Simulation summary

[rev-vdW-DF2] c-[CCCHCCH(O)CH]* → CHCCCHCCHO* on Ir(100): C–C distance at the transition state (breaking bond) = 2.13 angstrom, magnitude of the imaginary frequency at the transition state in the rigid-slab approximation = 288 1/cm, q_Bader(ads) at the TS = -0.81 e, zero-point energy correction to the forward activation energy = -0.07 eV